Simulation summary

Q: What does r2SCAN meta-GGA give for a Ga atom (bonded to 5 O; to 4 O without the defect; 2.81 Å from the defect) at an O vacancy holding two H (charge +2; as one H on metal and a hydroxyl; the missing O was bonded to 1 Ga and 2 Zn; nearest metals Ga at 1.8 Å, Zn at 2.5 Å, Zn at 2.8 Å, In at 3.1 Å and Ga at 3.7 Å) in amorphous InGaZnO4 with a low mass density of 4.75 g cm⁻³ (remark: such values missed their lab check; a learned potential made the glass; the sign means little, as η is near 1)?
A: The quadrupole interaction constant C_Q of the ⁷¹Ga nucleus is -23.1 MHz and the asymmetry parameter of the nuclear quadrupole interaction is 0.98.

Q: What does PBEsol ΔSCF on r2SCAN+rVV10 geometries give for a Si atom (in ClSi; bonded to Cl, and to O and 2 Ir of the surface) of reacted SiH3Cl (split into ClSi (on Ir and O), 2 × H (on Ir) and OH (with O from the slab, with no bond to the surface)) on Ir(111), with a quarter layer of O in fcc hollows (2×2) (coverage 0.98 per nm²) (remark: its lab check passed, but had no case like this; other products may be lower)?
A: The Si 2p3/2 BE (vs. E_F, one-point calibration to experiment) is 100.93 eV.

Q: What does r2SCAN on r2SCAN+rVV10 geometries give for the reaction Si-O + H2O → Si-OH + H-O of one molecule with one Si-O bond in OSG network (SiCOH) of composition Si27C18O45H54 with 1.5 silicon atoms per CH3 group (single reaction site picked for a low TS: breaking bond 1.63 Å, first shell of attacked Si 4 O, first shell of leaving O 2 Si, angle at leaving atom 126°) (remark: barely checked against measurements; the glass is a bond-switching model; probably about 0.2 eV too low, to judge by coupled cluster on molecules)?
A: The E(TS) − E(free molecule) − E(empty glass) is 1.02 eV and the barrier to reaction from the molecule's energetically most favourable state beside the bond is 1.34 eV.

Task: estimate the optB88-vdW//rev-vdW-DF2 result for the reaction Ti(CH3CH(CH3)O)(NH)* → Ti(CH3CH(CH3)O)* + NH* on N/Ti-terminated TiN(100) (remark: the same calculation in rev-vdW-DF2 missed its lab check).
Answer: reaction barrier measured from the adsorbed reactant 2.78 eV